Calculated properties

formula; space group; system; observed; functional; remark; result
Ga3AlAs4; P1; neutral Al vacancy, under +1% of biaxial strain in the (001) plane ({311} on the underlying cubic axes), 32-atom cell, from the pure elements; -; r²SCAN+D4; doubtful: it includes the strain energy of another functional's geometry; formation energy 4.49 eV
B2 lithium fluoride; -; -; LiF (Fm-3m): density 2.64 g/cm³ (single crystal, 295.4 K); GGA-PBEsol; -; "lattice constant a 2.518 Å; density 2.699 g/cm³; mean distance to the nearest neighbour 2.180 Å; mean distance from Li to its 8 nearest neighbours 2.180 Å"
Mn2PAsS6; Cm; sheet, 1 layer; -; PBE+D2; -; net magnetic moment 0.40 μB per atom
TiSi (titanium monosilicide); -; (010)-oriented film, about 8 Å thick, with Ta for the outermost Ti; -; GGA-PBE; -; computed band gap 0.00 eV
GeSi2C2Sn; Cm, no. 8; -; -; r²SCAN+D3(BJ)-ATM; -; density of states within about 0.4 eV of the Fermi level 0.204 states/eV per atom
GeSb2S2Te2; R3m; -; -; mBJ; -; "computed widest gap near the Fermi level 0.890 eV; computed gap between filled and empty levels 0.890 eV"
InGa2AlP4; Cm; -; -; r²SCAN; -; formation energy -0.51 eV per atom
Nb2SnWS4Se4; Pmm2, no. 25; -; -; r²SCAN; -; density of states within about 0.4 eV of the Fermi level 0.409 states/eV per atom